First-principles data

Formula & Symmetry & Theory & Result \\
\hline
Ir1 Pd1 Ti1 & No. 63 & r²SCAN & modulus of the palladium nuclear quadrupole coupling e²Qq/h 42.7 MHz; highest-frequency Pd NQR line 12.0 MHz \\
C9H18ClN & P21 & r2SCAN+rVV10 & modulus of the chlorine nuclear quadrupole coupling e²Qq/h 6.17 MHz; highest-frequency Cl NQR line 3.11 MHz \\
C1 Ge2 Sc2 V2 & No. 139 & r²SCAN & modulus of the vanadium nuclear quadrupole coupling e²Qq/h 13.8 MHz; highest-frequency V NQR line 2.94 MHz; principal EFG component Vzz at the Ge site -2.77 ×10²¹ V/m²; ηQ(Ge) 0.01; modulus of the germanium nuclear quadrupole coupling e²Qq/h 13.1 MHz; highest-frequency Ge NQR line 2.19 MHz \\
Al2 Ca1 O6 Ti1 & No. 15 & r²SCAN & modulus of the aluminum nuclear quadrupole coupling e²Qq/h 3.89 MHz; highest-frequency Al NQR line 1.14 MHz; principal EFG component Vzz at the Ti site -8.93 ×10²¹ V/m²; ηQ(Ti) 0.39; modulus of the titanium nuclear quadrupole coupling e²Qq/h 53.4 MHz; highest-frequency Ti NQR line 11.3 MHz \\